DFT results

At the r2SCAN level, ZrMnGe [Pnma] shows a calculated density of 7.08 g cm⁻³, a decomposition energy ΔE_d (compound minus competing phases) of 6 meV per atom, a cohesion energy of 4.97 eV atom⁻¹ and a DOS at the Fermi level of 0.27 per eV per atom.
According to r2SCAN, Cs3In2Br7 [I4/mmm] has a calculated density of 4.17 g cm⁻³, a decomposition energy ΔE_d (compound minus competing phases) of 36 meV per atom, a cohesion energy of 2.85 eV atom⁻¹ and a DOS at the Fermi level of 0.18 per eV per atom.
At the r²SCAN+rVV10 level, In2O3 [Pnma] shows a calculated density of 7.93 g cm⁻³, a decomposition energy ΔE_d (compound minus competing phases) of 204 meV per atom and a cohesion energy of 4.47 eV atom⁻¹. When In2O3 (Ia-3) is measured, the cohesive energy is 4.46 eV per atom (heats of formation). When In2O3 (cubic, Ia-3) is measured, the density is 7.12 g/cm³.
According to r²SCAN+rVV10, Nb3Te4 [P63/m] has a calculated density of 7.20 g cm⁻³, a decomposition energy ΔE_d (compound minus competing phases) of -33 meV per atom, a cohesion energy of 4.89 eV atom⁻¹ and a DOS at the Fermi level of 0.48 per eV per atom.
At the r²SCANh level, LuAg16B15Se32 [I-4] shows a calculated density of 6.08 g cm⁻³ and a decomposition energy ΔE_d (compound minus competing phases) of 76 meV per atom.
At the r2SCAN level, Mg4AuHg3 [P4/mmm] shows a calculated density of 9.42 g cm⁻³, a decomposition energy ΔE_d (compound minus competing phases) of 1 meV per atom, a cohesion energy of 1.78 eV atom⁻¹ and a DOS at the Fermi level of 0.30 per eV per atom.
According to r2SCAN, Mn2Fe4Ga2H [P4/mmm] has a calculated density of 7.76 g cm⁻³, a decomposition energy ΔE_d (compound minus competing phases) of 0 meV per atom, a cohesion energy of 3.82 eV atom⁻¹ and a DOS at the Fermi level of 0.32 per eV per atom.
According to r2SCAN, Cu16Fe8IrSi7Se32 [C2] has a calculated density of 5.40 g cm⁻³, a decomposition energy ΔE_d (compound minus competing phases) of 66 meV per atom, a cohesion energy of 3.78 eV atom⁻¹ and a DOS at the Fermi level of 0.00 per eV per atom.
At the r2SCAN level, Cu3Au-type Pt3In shows a calculated density of 17.96 g cm⁻³, a decomposition energy ΔE_d (compound minus competing phases) of -39 meV per atom, a cohesion energy of 5.27 eV atom⁻¹ and a DOS at the Fermi level of 0.78 per eV per atom. As measured, it has a density of 18.33 g/cm³ (yixunite).
According to r²SCAN+rVV10, Cu2MgZrSe4 [I-42m] has a calculated density of 4.89 g cm⁻³, a decomposition energy ΔE_d (compound minus competing phases) of 135 meV per atom and a cohesion energy of 4.25 eV atom⁻¹.
According to r2SCAN, Ti6Fe7Al17 [Fm-3m] has a calculated density of 4.45 g cm⁻³, a cohesion energy of 4.44 eV atom⁻¹ and a DOS at the Fermi level of 0.397 per eV per atom.
At the r2SCAN level, Sm3InS6 [Cmc21] shows a calculated density of 5.06 g cm⁻³ and a decomposition energy ΔE_d (compound minus competing phases) of 13 meV per atom.
According to r²SCANh, Ca7AgPd8Te8O48 [P-1] has a calculated density of 5.49 g cm⁻³ and a decomposition energy ΔE_d (compound minus competing phases) of 4 meV per atom.
At the r2SCAN level, NbWO5 [P-1] (nonmagnetic calculation) shows a calculated density of 6.85 g cm⁻³, a cohesion energy of 6.58 eV atom⁻¹ and a DOS at the Fermi level of 0.422 per eV per atom.
According to r2SCAN, LaY [R3m] has a calculated density of 5.29 g cm⁻³, a cohesion energy of 4.02 eV atom⁻¹ and a DOS at the Fermi level of 0.90 per eV per atom.
At the r2SCAN level, MgMoO4 [P-1] shows a calculated density of 4.68 g cm⁻³, a decomposition energy ΔE_d (compound minus competing phases) of 6 meV per atom and a cohesion energy of 5.60 eV atom⁻¹.
At the r2SCAN level, UCrC2 [Pnma] shows a calculated density of 11.12 g cm⁻³, a decomposition energy ΔE_d (compound minus competing phases) of 16 meV per atom, a cohesion energy of 6.25 eV atom⁻¹ and a DOS at the Fermi level of 0.42 per eV per atom.
According to r2SCAN, Zn2GeSe4 [I-42m] has a calculated density of 5.02 g cm⁻³, a decomposition energy ΔE_d (compound minus competing phases) of 10 meV per atom and a cohesion energy of 3.03 eV atom⁻¹.
At the r2SCAN level, Bi2MgTiO6 [R3] shows a calculated density of 7.72 g cm⁻³, a decomposition energy ΔE_d (compound minus competing phases) of 14 meV per atom and a cohesion energy of 5.05 eV atom⁻¹.
At the r2SCAN level, Mg2Pd21P6 [Fm-3m] shows a calculated density of 9.48 g cm⁻³, a decomposition energy ΔE_d (compound minus competing phases) of 2 meV per atom, a cohesion energy of 4.35 eV atom⁻¹ and a DOS at the Fermi level of 0.28 per eV per atom.
According to r2SCAN, ScZn15Ge16P32 [I-4] has a calculated density of 4.10 g cm⁻³, a decomposition energy ΔE_d (compound minus competing phases) of 37 meV per atom and a cohesion energy of 3.36 eV atom⁻¹.
At the r2SCAN level, Cd2ZnTe2Se [Cmc21] shows a calculated density of 5.65 g cm⁻³, a decomposition energy ΔE_d (compound minus competing phases) of 32 meV per atom and a cohesion energy of 2.41 eV atom⁻¹.
At the r2SCAN level, LaPt3Al2 [P6/mmm] shows a calculated density of 11.87 g cm⁻³, a decomposition energy ΔE_d (compound minus competing phases) of 0 meV per atom, a cohesion energy of 5.88 eV atom⁻¹ and a DOS at the Fermi level of 0.31 per eV per atom.
According to r2SCAN, ScTe [Fm-3m] has a calculated density of 5.62 g cm⁻³, a cohesion energy of 4.41 eV atom⁻¹ and a DOS at the Fermi level of 0.749 per eV per atom. In the lab, ScTe (hexagonal, P63/mmc) shows a density of 5.65 g/cm³ (298 K).